{"compound": "amorphous indium gallium zinc oxide with an atomic ratio of In:Ga:Zn = 1:1:2", "system": "O atom (bonded to 2 In and 1 Ga at 1.82 to 2.15 Å), sample 1, generated by quenching, no defect introduced", "method": "HSE06 on r²SCAN geometries", "remark": "such values missed their lab check; a learned potential made the glass", "¹⁷O NMR quadrupolar coupling parameter C_Q [MHz]": 5.35}
{"compound": "amorphous indium gallium zinc oxide with an atomic ratio of In:Ga:Zn = 3:1:1", "system": "O atom (bonded to 2 In and 1 Ga; 2.79 Å from the defect) at an O vacancy holding one H (charge +1; as H on metal; the missing O was bonded to 3 In; nearest metals In at 2.0 Å, In at 2.1 Å, In at 2.2 Å, In at 3.2 Å and Ga at 3.6 Å)", "method": "HSE06 on r²SCAN geometries", "remark": "such values missed their lab check; a learned potential made the glass", "¹⁷O NMR quadrupolar coupling parameter C_Q [MHz]": 3.94}
{"compound": "amorphous indium gallium zinc oxide with an atomic ratio of In:Ga:Zn = 3:1:2", "system": "O atom (bonded to 1 In, 1 Ga and 2 Zn; 3.45 Å from the defect) at interstitial H (charge +1; as a hydroxyl; nearest metals Zn at 2.5 Å, In at 2.7 Å, Ga at 2.8 Å, Ga at 3.0 Å and In at 3.1 Å)", "method": "DFT (r2SCAN)", "remark": "such values missed their lab check; a learned potential made the glass; the structure isn't a minimum in HSE06", "¹⁷O NMR quadrupolar coupling parameter C_Q [MHz]": -3.51, "electric-field-gradient (EFG) asymmetry η": 0.81}
{"compound": "amorphous InGaZnO4 cooled from the melt at 270 K/ps", "system": "O atom (bonded to 3 In and 1 Ga at 2.11 to 2.17 Å), sample 4, generated by quenching, no defect introduced", "method": "DFT (r2SCAN)", "remark": "such values missed their lab check; a learned potential made the glass", "¹⁷O NMR quadrupolar coupling parameter C_Q [MHz]": -1.41, "electric-field-gradient (EFG) asymmetry η": 0.46}
{"compound": "amorphous In-Ga-Zn oxide (In:Ga:Zn = 2:1:1)", "system": "O atom (bonded to 1 In and 2 Ga; to 2 In and 2 Ga without the defect; 2.23 Å from the defect) at an O vacancy (charge +2; the missing O was bonded to 2 Ga and 1 Zn; nearest metals Zn at 2.0 Å, Ga at 2.2 Å, Ga at 2.3 Å, Ga at 2.5 Å and Ga at 3.3 Å)", "method": "HSE06 on r²SCAN geometries", "remark": "such values missed their lab check; a learned potential made the glass", "¹⁷O NMR quadrupolar coupling parameter C_Q [MHz]": 4.78}
{"compound": "amorphous In-Ga-Zn oxide (In:Ga:Zn = 1:2:1)", "system": "O atom (bonded to 1 In and 2 Ga; 2.96 Å from the defect) at an O vacancy holding two H (charge 0; as two H on metals; the missing O was bonded to 1 In, 2 Ga and 1 Zn; nearest metals Zn at 1.9 Å, Ga at 2.0 Å, In at 2.2 Å, Ga at 3.0 Å and Ga at 3.2 Å)", "method": "DFT (r2SCAN)", "remark": "such values missed their lab check; a learned potential made the glass; includes a lasting rearrangement of the glass", "¹⁷O NMR quadrupolar coupling parameter C_Q [MHz]": 4.37, "electric-field-gradient (EFG) asymmetry η": 0.35}
{"compound": "amorphous indium gallium zinc oxide with an atomic ratio of In:Ga:Zn = 1:3:2", "system": "O atom (bonded to 2 In, 1 Ga and 1 Zn; 3.31 Å from the defect) at interstitial H (charge -1; as a hydroxyl; nearest metals Zn at 2.2 Å, Ga at 2.5 Å, Ga at 2.7 Å, In at 2.8 Å and Ga at 3.0 Å)", "method": "DFT (r2SCAN)", "remark": "such values missed their lab check; a learned potential made the glass; it may ionize in a larger cell; metals trap two of the electrons, and in HSE06 such forms are almost never as stable as charge +1; includes a lasting rearrangement of the glass", "¹⁷O NMR quadrupolar coupling parameter C_Q [MHz]": -3.33, "electric-field-gradient (EFG) asymmetry η": 0.70}
{"compound": "amorphous In-Zn oxide (In:Zn = 1:3)", "system": "O atom (bonded to 4 Zn; 2.81 Å from the defect) at an O vacancy (charge 0; the missing O was bonded to 1 In and 3 Zn; nearest metals Zn at 1.7 Å, In at 1.9 Å, Zn at 1.9 Å, Zn at 2.2 Å and Zn at 3.0 Å)", "method": "DFT (r2SCAN)", "remark": "such values missed their lab check; a learned potential made the glass; it may ionize in a larger cell", "¹⁷O NMR quadrupolar coupling parameter C_Q [MHz]": 2.36, "electric-field-gradient (EFG) asymmetry η": 0.62}
{"compound": "amorphous indium gallium zinc oxide with an atomic ratio of In:Ga:Zn = 5:1:3", "system": "O atom (bonded to 3 In; 3.27 Å from the defect) at interstitial H (charge -1; as H on metal; nearest metals In at 2.0 Å, In at 2.1 Å, In at 2.3 Å, Zn at 2.8 Å and Ga at 3.4 Å)", "method": "DFT (r2SCAN)", "remark": "such values missed their lab check; a learned potential made the glass; usually not the lowest form at this charge", "¹⁷O NMR quadrupolar coupling parameter C_Q [MHz]": 4.88, "electric-field-gradient (EFG) asymmetry η": 0.20}
{"compound": "amorphous indium-gallium oxide (1:1 In:Ga)", "system": "O atom (bonded to 1 In and 2 Ga; 3.41 Å from the defect) at an O vacancy (charge +2; the missing O was bonded to 1 In and 2 Ga; nearest metals Ga at 2.3 Å, Ga at 2.3 Å, Ga at 2.6 Å, Ga at 2.8 Å and In at 3.1 Å)", "method": "HSE06 on r²SCAN geometries", "remark": "such values missed their lab check; a learned potential made the glass", "¹⁷O NMR quadrupolar coupling parameter C_Q [MHz]": 2.58}
{"compound": "amorphous indium gallium zinc oxide with an atomic ratio of In:Ga:Zn = 2:3:1", "system": "O atom (bonded to 1 In and 2 Ga at 1.82 to 2.10 Å), sample 2, generated by quenching, no defect introduced", "method": "HSE06 on r²SCAN geometries", "remark": "such values missed their lab check; a learned potential made the glass", "¹⁷O NMR quadrupolar coupling parameter C_Q [MHz]": 5.12}
{"compound": "amorphous indium gallium zinc oxide with an atomic ratio of In:Ga:Zn = 10:1:1", "system": "O atom (bonded to 2 In and 1 Ga at 1.92 to 2.23 Å), sample 3, generated by quenching, no defect introduced", "method": "DFT (r2SCAN)", "remark": "such values missed their lab check; a learned potential made the glass", "¹⁷O NMR quadrupolar coupling parameter C_Q [MHz]": 5.10, "electric-field-gradient (EFG) asymmetry η": 0.54}
{"compound": "amorphous In2O3", "system": "O atom (of a hydroxyl; neighbours In at 2.17 Å (which has 6 O), In at 2.35 Å (6 O); H at 0.995 Å; 0.99 Å from the defect) at interstitial H (charge +1; as a hydroxyl; nearest metals In at 2.4 Å, In at 2.4 Å, In at 2.8 Å, In at 2.9 Å and In at 3.3 Å)", "method": "HSE06 on r²SCAN geometries", "remark": "such values missed their lab check; a learned potential made the glass", "¹⁷O NMR quadrupolar coupling parameter C_Q [MHz]": -4.17, "electric-field-gradient (EFG) asymmetry η": 0.46}
{"compound": "amorphous indium gallium zinc oxide with an atomic ratio of In:Ga:Zn = 1:3:6", "system": "O atom (bonded to 1 Ga and 3 Zn at 1.92 to 2.04 Å), sample 1, generated by quenching, no defect introduced", "method": "r²SCAN with semicore states", "remark": "such values missed their lab check; a learned potential made the glass", "¹⁷O NMR quadrupolar coupling parameter C_Q [MHz]": -2.56}
{"compound": "amorphous indium gallium zinc oxide with an atomic ratio of In:Ga:Zn = 4:1:1", "system": "O atom (bonded to 3 In and 1 Zn; 3.65 Å from the defect) at interstitial H (charge +1; as a hydroxyl; nearest metals Zn at 2.2 Å, Zn at 2.3 Å, In at 2.7 Å, In at 2.7 Å and In at 2.8 Å)", "method": "DFT (r2SCAN)", "remark": "such values missed their lab check; a learned potential made the glass; includes a lasting rearrangement of the glass; the sign means little, as η is near 1", "¹⁷O NMR quadrupolar coupling parameter C_Q [MHz]": -1.39, "electric-field-gradient (EFG) asymmetry η": 0.99}
{"compound": "amorphous In-Ga-Zn oxide (In:Ga:Zn = 4:2:3)", "system": "O atom (bonded to 2 In and 2 Ga; 2.89 Å from the defect) at an O vacancy holding two H (charge +2; as one H on metal and a hydroxyl; the missing O was bonded to 3 In and 1 Zn; nearest metals In at 2.0 Å, Zn at 2.1 Å, In at 2.3 Å, In at 2.7 Å and Ga at 3.1 Å)", "method": "HSE06 on r²SCAN geometries", "remark": "such values missed their lab check; a learned potential made the glass", "¹⁷O NMR quadrupolar coupling parameter C_Q [MHz]": 1.55}